Mg3Si2GeN3P3 (No. 157)
functional: PBEsol
remark: doubtful
CBM effective mass: 0.46 mₑ